Calculated properties

α-quartz SiO2 [P3_221, no. 154], P_Si–Sn_Si pair, charge 0, spin 1/2, about C1 symmetry, nucleus: O with 1 P at 1.49 Å and 1 Sn at 2.17 Å, 2.17 Å from the atom with the most spin
functional: HSE06
¹⁷O Fermi contact term: -147 MHz
¹⁷O anisotropic HFCC A_aniso (A∥ = A_iso + 2A_aniso): -19.3 MHz
oxygen-17 quadrupole coupling constant (QCC): -4.96 MHz
quadrupolar asymmetry parameter ηQ: 0.59
Voronoi spin population of the atom: 0.137 electrons
s contribution to the site's PAW-sphere spin magnetisation: 0.016 electrons

hafnon (HfSiO4), point defect Sc_Hf, charge +1, spin 1, about C1 symmetry, nucleus: O with 1 Si at 1.71 Å, 1 Sc at 2.29 Å and 1 Hf at 2.40 Å, with the most spin
functional: DD-PBE0 on HSE06 geometries
remark: a lower, rearranged state exists
¹⁷O Fermi contact term: -24.5 MHz
¹⁷O anisotropic HFCC A_aniso (A∥ = A_iso + 2A_aniso): -61.5 MHz
oxygen-17 quadrupole coupling constant (QCC): -13.5 MHz
Voronoi spin population of the atom: 0.813 electrons

β-Ga2O3 [C2/m], Fe on Ga's site next to Zn on Ga's site, charge -1, spin 5/2, on the Ga site with 4 O at a mean 1.84 Å and the Ga site with 6 O at a mean 2.00 Å, about C1 symmetry, nucleus: O with 3 Ga at 1.85 to 2.09 Å and 1 Fe at 2.15 Å, 2.15 Å from the atom with the most spin
functional: HSE06
¹⁷O Fermi contact term: -9.31 MHz
¹⁷O anisotropic HFCC A_aniso (A∥ = A_iso + 2A_aniso): -2.61 MHz
oxygen-17 quadrupole coupling constant (QCC): -2.69 MHz
quadrupolar asymmetry parameter ηQ: 0.46
Voronoi spin population of the atom: 0.066 electrons
s contribution to the site's PAW-sphere spin magnetisation: 0.006 electrons

monoclinic HfO2 [P2_1/c, no. 14], Mg_Hf–Li_i pair, charge 0, spin 1/2, about C1 symmetry, nucleus: O with 1 Li at 1.97 Å and 3 Hf at 2.08 to 2.25 Å, 2.63 Å from the atom with the most spin
functional: r2SCAN on HSE06 geometries
remark: this charge is never the stable one; in a test radical the isotropic part was over 25% off the all-electron value
¹⁷O Fermi contact term: -14.4 MHz
¹⁷O anisotropic HFCC A_aniso (A∥ = A_iso + 2A_aniso): -11.2 MHz

HfZrO4 [Pc], C on O's site next to Sr on Hf's site, polar orthorhombic phase, Hf and Zr in alternate (001) planes, charge +1, spin 1/2, on the O site with 2 Hf and 2 Zr at a mean 2.19 Å, about C1 symmetry, nucleus: O with 1 Hf at 2.06 Å, 2 Zr at 2.11 to 2.26 Å and 1 Sr at 2.45 Å, 2.78 Å from the atom with the most spin
functional: DD-PBE0 on HSE06 geometries
remark: this charge is never the stable one
¹⁷O Fermi contact term: -15.5 MHz
¹⁷O anisotropic HFCC A_aniso (A∥ = A_iso + 2A_aniso): -5.21 MHz
Voronoi spin population of the atom: 0.036 electrons

rutile GeO2 [P42/mnm], As on Ge's site next to a vacancy of O, charge 0, spin 1/2, about Cs symmetry, nucleus: O with 2 Ge at 1.84 to 1.85 Å and 1 As at 2.00 Å, 3.49 Å from the atom with the most spin, mean of 2 alike
functional: HSE06
remark: this charge is never the stable one
¹⁷O Fermi contact term: -17.9 MHz
¹⁷O anisotropic HFCC A_aniso (A∥ = A_iso + 2A_aniso): -2.81 MHz
oxygen-17 quadrupole coupling constant (QCC): 7.64 MHz
quadrupolar asymmetry parameter ηQ: 0.12
Voronoi spin population of the atom: 0.017 electrons
s contribution to the site's PAW-sphere spin magnetisation: 0.002 electrons

sapphire (Al2O3), Ge_Al–Zn_Al pair, charge +1, spin 1/2, about C1 symmetry, nucleus: O with 3 Al at 1.87 to 1.94 Å and 1 Zn at 2.08 Å, 2.58 Å from the atom with the most spin
functional: r2SCAN on HSE06 geometries
remark: in a test radical the isotropic part was over 25% off the all-electron value
¹⁷O Fermi contact term: -32.5 MHz
¹⁷O anisotropic HFCC A_aniso (A∥ = A_iso + 2A_aniso): -30.2 MHz

m-ZrO2, Ca_Zr–N_O pair, charge +2, spin 1/2, on the O site with 3 Zr at a mean 2.09 Å, about C1 symmetry, nucleus: O with 4 Zr at 2.11 to 2.29 Å, 2.56 Å from the atom with the most spin
functional: PBEsol on HSE06 geometries
¹⁷O Fermi contact term: -8.74 MHz
¹⁷O anisotropic HFCC A_aniso (A∥ = A_iso + 2A_aniso): -3.13 MHz
oxygen-17 quadrupole coupling constant (QCC): -0.88 MHz
Voronoi spin population of the atom: 0.019 electrons

cubic Y2O3, point defect Bi_Y, charge -3, spin 1/2, on the Y site with 6 O at a mean 2.28 Å, about C1 symmetry, nucleus: O with 3 Y at 2.20 to 2.26 Å and 1 Bi at 2.36 Å, 2.36 Å from the atom with the most spin
functional: PBEsol on HSE06 geometries
remark: this charge is never the stable one
¹⁷O Fermi contact term: -14.0 MHz
¹⁷O anisotropic HFCC A_aniso (A∥ = A_iso + 2A_aniso): -7.57 MHz
oxygen-17 quadrupole coupling constant (QCC): -2.85 MHz
Voronoi spin population of the atom: 0.063 electrons

tetragonal TiSrO3 [I4/mcm, no. 140], point defect W_Ti, charge +1, spin 1/2, about C1 symmetry, nucleus: O with 1 Ti at 1.95 Å, 1 W at 1.97 Å and 2 Sr at 2.74 to 2.76 Å, 1.97 Å from the atom with the most spin
functional: DD-PBE0 on HSE06 geometries
remark: some of the distortion may be the host's own
¹⁷O Fermi contact term: 4.04 MHz
¹⁷O anisotropic HFCC A_aniso (A∥ = A_iso + 2A_aniso): -0.89 MHz
oxygen-17 quadrupole coupling constant (QCC): -1.52 MHz
Voronoi spin population of the atom: 0.020 electrons

anatase TiO2 [I41/amd], Co on Ti's site, charge -1, spin 2, about Cs symmetry, nucleus: O with 1 Co at 1.88 Å and 2 Ti at 1.92 to 1.97 Å, 1.88 Å from the atom with the most spin
functional: DD-PBE0 on HSE06 geometries
¹⁷O Fermi contact term: -19.3 MHz
¹⁷O anisotropic HFCC A_aniso (A∥ = A_iso + 2A_aniso): -3.19 MHz
oxygen-17 quadrupole coupling constant (QCC): -2.23 MHz
Voronoi spin population of the atom: 0.186 electrons

zircon-type ZrSiO4, La_Zr–La_Zr pair, charge +2, spin 2, about C2 symmetry, nucleus: O with 1 Si at 1.60 Å, 1 Zr at 2.15 Å and 1 La at 2.46 Å, 2.4 Å from the atom with the most spin, mean of 2 alike
functional: HSE06
remark: the defect's images may have set the spin's place
¹⁷O Fermi contact term: -1.71 MHz
¹⁷O anisotropic HFCC A_aniso (A∥ = A_iso + 2A_aniso): -4.70 MHz
oxygen-17 quadrupole coupling constant (QCC): 3.67 MHz
quadrupolar asymmetry parameter ηQ: 0.50
Voronoi spin population of the atom: 0.104 electrons
s contribution to the site's PAW-sphere spin magnetisation: 0.002 electrons

periclase (MgO), point defect Hg_Mg, charge +1, spin 1/2, about D4h symmetry, nucleus: O with 5 Mg at 2.09 to 2.17 Å and 1 Hg at 2.17 Å, 2.17 Å from the atom with the most spin, mean of 4 alike
functional: r2SCAN on HSE06 geometries
remark: in a test radical the isotropic part was over 25% off the all-electron value
¹⁷O Fermi contact term: -44.6 MHz
¹⁷O anisotropic HFCC A_aniso (A∥ = A_iso + 2A_aniso): -29.5 MHz

A-type La2O3, point defect Sn_La, charge 0, spin 1/2, about C3v symmetry, nucleus: O with 4 La at 2.36 to 2.47 Å, 3.95 Å from the atom with the most spin
functional: DD-PBE0 on HSE06 geometries
remark: this charge is never the stable one
¹⁷O Fermi contact term: -2.95 MHz
¹⁷O anisotropic HFCC A_aniso (A∥ = A_iso + 2A_aniso): -1.70 MHz
oxygen-17 quadrupole coupling constant (QCC): -0.45 MHz
Voronoi spin population of the atom: 0.021 electrons